Calculated properties

Formula  Symmetry  Case  Functional  Remark  Result  observed
tetragonal Sr2TiN2Br2  No. 139  -  DFT-PBE  doubtful: the gap is so narrow that the bands may be crossed or inverted  computed minimum direct energy gap 0.433 eV  -
CrNbS4  -  sheet, on the lattice of CrNbSe4  HSE03  -  computed E_g 0.0 eV  -
PbSiGe2  P-4m2  -  MACE-MPA-0 (machine-learned potential)  -  lowest Γ-point phonon frequency excluding acoustic modes (imaginary reported as negative) 56.24 cm⁻¹  -
orthorhombic TaRuIrCo  No. 47  -0.5% equibiaxial strain in (100)  DFT-PBEsol  -  V/N 14 A^3/atom  -
monoclinic Sn3GeO8  No. 12  -  PET-OMat-S+D3(BJ) (machine-learned potential)  -  V/N 12 A^3/atom  -
alpha-BaSnP2O8  -  uniaxial strain ∥ [001]: +1.6%  DFT-PBE  -  computed E_g 3.3 eV  unstrained BaSnP2O8 (C2/m): optical gap 3.65 eV (UV absorption edge, UV-Vis absorption)
cubic KCaZrTaO6  No. 216  -  WC  -  electron band mass 0.46 m_e  -
monoclinic GeSSe  No. 10  -  DFT-PBEsol  doubtful: it includes the strain energy of another functional's geometry  ΔE_f -0.2 eV/atom  -